First-principles data

| Formula | Space group | Case | Functional | Remark | Result |
|---|---|---|---|---|---|
| Rh2Ga2Ge | P-3m1 | fixed Co2Ga2Ge cell | DFT-HSE06 | - | lowest optical phonon at the zone centre (negative if imaginary) 159.0 cm⁻¹ |
| InPbSb2 | R-3m | - | DFT-r2SCAN | - | lowest optical phonon at the zone centre (negative if imaginary) 65.41 cm⁻¹ |
| Os3Al | Fm-3m | - | MACE-MPA-0 (machine-learned potential) | - | lowest optical phonon at the zone centre (negative if imaginary) 74.93 cm⁻¹ |
| Cd2Si2AsP3 | C2 | fixed Cd2Ge2AsP3 cell | DFT-HSE06 | - | lowest optical phonon at the zone centre (negative if imaginary) 68.82 cm⁻¹ |
| Cd5ZnS5Te | Cm | - | DFT-PBEsol | - | lowest optical phonon at the zone centre (negative if imaginary) -48.49 cm⁻¹ |
| Sc4CB | P2/m | - | DFT-PBEsol | - | lowest optical phonon at the zone centre (negative if imaginary) 151.0 cm⁻¹ |
| BeZn3Se4 | Pm | - | DFT-PBEsol | - | lowest optical phonon at the zone centre (negative if imaginary) 54.16 cm⁻¹; mean electronic relative permittivity 6.925; long-wavelength refractive index (mean over directions) 2.632 |
| Cd2Sn2AsSb3 | C2 | under uniaxial strain of +1.5% in the [100] direction | SevenNet-l3i5 (machine-learned potential) | - | lowest optical phonon at the zone centre (negative if imaginary) 29.42 cm⁻¹ |
| BaCaMgAu2 | I-4m2 | - | PET-OMAD-S (machine-learned potential) | - | lowest optical phonon at the zone centre (negative if imaginary) 53.37 cm⁻¹ |
| MnFe2Co3 | P4/mmm | - | MACE-MPA-0 (machine-learned potential) | - | lowest optical phonon at the zone centre (negative if imaginary) 142.4 cm⁻¹ |
| MgCd3SeTe3 | P3m1 | - | DFT-PBEsol | - | lowest optical phonon at the zone centre (negative if imaginary) 23.91 cm⁻¹ |
| SrBeSbH | P3m1 | - | DFT (LDA) | - | lowest optical phonon at the zone centre (negative if imaginary) 130.8 cm⁻¹; mean electronic relative permittivity 9.960; long-wavelength refractive index (mean over directions) 3.156; birefringence (extraordinary less ordinary index) -0.291 |
| HgBe4S5 | I-4m2 | under uniaxial strain of -3% in the [110] direction | DFT-PBEsol | - | lowest optical phonon at the zone centre (negative if imaginary) 29.09 cm⁻¹; mean electronic relative permittivity 6.299; long-wavelength refractive index (mean over directions) 2.510 |
| AlB3Sb2As2 | Cm | - | DFT-r2SCAN | - | lowest optical phonon at the zone centre (negative if imaginary) 53.15 cm⁻¹ |
| TiZnIn2 | P4/mmm | fixed ScZnIn2 cell | WC | doubtful: differences from other cells or methods may come from unequal k-meshes, smearings or other settings | lowest optical phonon at the zone centre (negative if imaginary) 85.87 cm⁻¹ |
| CaMgS2 | Cmcm | - | PET-OMAD-S+D3(BJ) (machine-learned potential) | - | lowest optical phonon at the zone centre (negative if imaginary) 92.00 cm⁻¹ |